At the HSE06 level, S6 Sr1 in C2/c, no. 15 shows a theoretical VBM–CBM gap of 3.1 eV.
At the r²SCAN level, a neutral vacancy on the O sublattice (next to 1 Ti and 2 V) in O4 Ti1 V1 in Pnc2, no. 30 (cell size N_atoms = 24) shows an average outward movement of the atoms coordinating the defect site of 0.199 Å and a maximum displacement of a host atom from its unrelaxed position of 0.298 Å.
At the HSE06 level, the (010) Ga2 In1 P2 Sb1 surface in Cm, no. 8 (6.2 Å thick layer) shows an E_vac − E_CBM of 4.5 eV.
At the HSE06 level, Nb5 Pt1 Ru6 in Immm, no. 71 shows a density of electronic states g(E) within roughly 0.4 eV on either side of the Fermi level of 0.437 states/eV per atom.